| formula | case | method | remark | result |
|---|---|---|---|---|
| reaction SiCH3* → CH3* + Si* on Si-terminated tetragonal MoSi2(112) | - | harmonic transition-state theory on RPBE//rev-vdW-DF2 | the surface itself rearranges | log10 of the rate constant of the forward reaction in s⁻¹ at 200 °C 2.0; log10 of the rate constant of the forward reaction in s⁻¹ at 300 °C 3.9; log10 of the rate constant of the forward reaction in s⁻¹ at 400 °C 5.2 |
| reaction CF3C(O)2CHC(CF3)O* → hfac* + O* on Rh(111) | hfac: hexafluoroacetylacetonate | harmonic transition-state theory on RPBE//rev-vdW-DF2 | - | log10 of the rate constant of the forward reaction in s⁻¹ at 200 °C 9.0; log10 of the rate constant of the forward reaction in s⁻¹ at 300 °C 9.6; log10 of the rate constant of the forward reaction in s⁻¹ at 400 °C 10.1; base-10 logarithm of the per-site reverse rate constant in s⁻¹ at 300 °C and unit coverages 3.5 |
| WO(CH₃)Cl₃(ads) → WOCl₃(ads) + CH₃(ads) on W(110) | - | harmonic transition-state theory on optB88-vdW//rev-vdW-DF2 | the same calculation in rev-vdW-DF2 missed its lab check on barriers; no saddle, as the path falls straight to the products; further bonds break past the saddle | log10 of the rate constant of the forward reaction in s⁻¹ at 200 °C 11.4; log10 of the rate constant of the forward reaction in s⁻¹ at 300 °C 11.7; log10 of the rate constant of the forward reaction in s⁻¹ at 400 °C 12.0; base-10 logarithm of the per-site reverse rate constant in s⁻¹ at 300 °C and unit coverages 1.7 |
| Mo(CO)₂(NO)(ads) → Mo(CO)₂(ads) + NO(ads) on Mo(321) | - | harmonic transition-state theory on optB88-vdW//rev-vdW-DF2 | the same calculation in rev-vdW-DF2 missed its lab check on barriers; the saddle has no imaginary mode on a rigid slab | log10 of the rate constant of the forward reaction in s⁻¹ at 200 °C 5.3; log10 of the rate constant of the forward reaction in s⁻¹ at 300 °C 6.6; log10 of the rate constant of the forward reaction in s⁻¹ at 400 °C 7.5; base-10 logarithm of the per-site reverse rate constant in s⁻¹ at 300 °C and unit coverages 6.7 |
| Ti(NH₃)Cl₄* → Ti(NH₃)Cl₃* + Cl* on N/Ti-terminated TiN(100) | - | harmonic transition-state theory on RPBE//rev-vdW-DF2 | - | log10 of the rate constant of the forward reaction in s⁻¹ at 200 °C 2.9; log10 of the rate constant of the forward reaction in s⁻¹ at 300 °C 4.6; log10 of the rate constant of the forward reaction in s⁻¹ at 400 °C 5.7 |
| elementary step CO₂* → CO* + O* on CO-precovered Ru(0001) (9.8 CO/nm²) | 1.02 nm² cell | harmonic transition-state theory on optB88-vdW//rev-vdW-DF2 | the same calculation in rev-vdW-DF2 missed its lab check on clean surfaces' barriers; the barrier may be too high, as the path starts above the reactants' lowest state | log10 of the rate constant of the forward reaction in s⁻¹ at 200 °C 3.6; log10 of the rate constant of the forward reaction in s⁻¹ at 300 °C 4.9; log10 of the rate constant of the forward reaction in s⁻¹ at 400 °C 5.9; base-10 logarithm of the per-site reverse rate constant in s⁻¹ at 300 °C and unit coverages 0.8 |
| reaction AlH(CH3CH(CH3)O)* → Al(CH3CH(CH3)O)* + H* on Al-terminated Al3Ti(110) | - | harmonic transition-state theory on r2SCAN+rVV10//rev-vdW-DF2 | the same calculation in rev-vdW-DF2 missed its lab check on barriers | log10 of the rate constant of the forward reaction in s⁻¹ at 200 °C 4.6; log10 of the rate constant of the forward reaction in s⁻¹ at 300 °C 6.2; log10 of the rate constant of the forward reaction in s⁻¹ at 400 °C 7.3; base-10 logarithm of the per-site reverse rate constant in s⁻¹ at 300 °C and unit coverages 10.4 |
| CCHCHCCCO(ads) → CCHCHCC(ads) + CO(ads) on Ir(211) | - | harmonic transition-state theory on RPBE//rev-vdW-DF2 | - | log10 of the rate constant of the forward reaction in s⁻¹ at 200 °C 13.0; log10 of the rate constant of the forward reaction in s⁻¹ at 300 °C 13.1; log10 of the rate constant of the forward reaction in s⁻¹ at 400 °C 13.1; base-10 logarithm of the per-site reverse rate constant in s⁻¹ at 300 °C and unit coverages -3.1 |
| reaction H2* → 2 H* on Al/Sc-terminated Al3Sc(111) precovered with 13.8 Al per nm² | 1.16 nm² cell | harmonic transition-state theory on optB88-vdW//rev-vdW-DF2 | the same calculation in rev-vdW-DF2 missed its lab check on clean surfaces' barriers; only an estimate, as no saddle converged | log10 of the rate constant of the forward reaction in s⁻¹ at 200 °C 2.8; log10 of the rate constant of the forward reaction in s⁻¹ at 300 °C 3.9; log10 of the rate constant of the forward reaction in s⁻¹ at 400 °C 4.7; base-10 logarithm of the per-site reverse rate constant in s⁻¹ at 300 °C and unit coverages 8.2; log10 of the reactive sticking coefficient at 300 °C -7.0 |
| the reaction AlH2(Cp)* → AlH(Cp)* + H* on Al-terminated γ-TiAl(110) | - | harmonic transition-state theory on rev-vdW-DF2 | this method missed its lab check on barriers; a bond is so stretched that an adsorbate may be little more than its pieces; the saddle has no imaginary mode on a rigid slab; the path may not begin at the reactant's pose | log10 of the rate constant of the forward reaction in s⁻¹ at 200 °C 10.7; log10 of the rate constant of the forward reaction in s⁻¹ at 300 °C 11.0; log10 of the rate constant of the forward reaction in s⁻¹ at 400 °C 11.3 |
| the reaction CH2C(O)CHC(CH2)O* → CH2C(O)CHCO* + CH2* on Ni(111) | - | harmonic transition-state theory on RPBE//rev-vdW-DF2 | - | log10 of the rate constant of the forward reaction in s⁻¹ at 200 °C 4.3; log10 of the rate constant of the forward reaction in s⁻¹ at 300 °C 5.9; log10 of the rate constant of the forward reaction in s⁻¹ at 400 °C 7.1; base-10 logarithm of the per-site reverse rate constant in s⁻¹ at 300 °C and unit coverages 8.0 |
| Mo(NH)(OH)Cl₂* dissociation to Mo(NH)Cl₂* + OH* on β-Mo₂N(001) (Mo/N termination) | - | harmonic transition-state theory on r2SCAN+rVV10//rev-vdW-DF2 | the same calculation in rev-vdW-DF2 missed its lab check on barriers; the program warned about an electronic state | log10 of the rate constant of the forward reaction in s⁻¹ at 200 °C 0.3; log10 of the rate constant of the forward reaction in s⁻¹ at 300 °C 2.6; log10 of the rate constant of the forward reaction in s⁻¹ at 400 °C 4.2; base-10 logarithm of the per-site reverse rate constant in s⁻¹ at 300 °C and unit coverages 8.7 |
| SiHN(CH₃)₂* → N(CH₃)₂* + SiH* on the Si-terminated C49-TiSi₂(021) surface (a < c < b) | - | harmonic transition-state theory on optB88-vdW//rev-vdW-DF2 | the same calculation in rev-vdW-DF2 missed its lab check on barriers | log10 of the rate constant of the forward reaction in s⁻¹ at 200 °C 11.1; log10 of the rate constant of the forward reaction in s⁻¹ at 300 °C 11.5; log10 of the rate constant of the forward reaction in s⁻¹ at 400 °C 11.8; base-10 logarithm of the per-site reverse rate constant in s⁻¹ at 300 °C and unit coverages 8.0 |
| reaction Al(CH₃)₂* + RhCl(CO)₂* → Al(CH₃)₂Cl* + Rh(CO)₂* on the Al/Rh-terminated RhAl(110) surface | - | harmonic transition-state theory on r2SCAN+rVV10//rev-vdW-DF2 | the same calculation in rev-vdW-DF2 missed its lab check on barriers | log10 of the forward rate constant in site⁻¹ s⁻¹ at 200 °C and unit coverages 9.8; log10 of the forward rate constant in site⁻¹ s⁻¹ at 300 °C and unit coverages 10.6; log10 of the forward rate constant in site⁻¹ s⁻¹ at 400 °C and unit coverages 11.2; base-10 logarithm of the per-site reverse rate constant in s⁻¹ at 300 °C and unit coverages 4.3 |
| reaction ZrBr4* → ZrBr3* + Br* on Si-terminated ZrSi2(021) (axes c < a < b) | - | harmonic transition-state theory on r2SCAN+rVV10//rev-vdW-DF2 | the same calculation in rev-vdW-DF2 missed its lab check on barriers | log10 of the rate constant of the forward reaction in s⁻¹ at 200 °C 10.1; log10 of the rate constant of the forward reaction in s⁻¹ at 300 °C 10.5; log10 of the rate constant of the forward reaction in s⁻¹ at 400 °C 10.8; base-10 logarithm of the per-site reverse rate constant in s⁻¹ at 300 °C and unit coverages 2.0; log10 of the reactive sticking coefficient at 300 °C 0.0 |
| the reaction SiN* → N* + Si* on Al/Ir-terminated IrAl(110) | - | harmonic transition-state theory on rev-vdW-DF2 | this method missed its lab check on barriers | log10 of the rate constant of the forward reaction in s⁻¹ at 200 °C 5.6; log10 of the rate constant of the forward reaction in s⁻¹ at 300 °C 6.9; log10 of the rate constant of the forward reaction in s⁻¹ at 400 °C 7.8; base-10 logarithm of the per-site reverse rate constant in s⁻¹ at 300 °C and unit coverages 8.5 |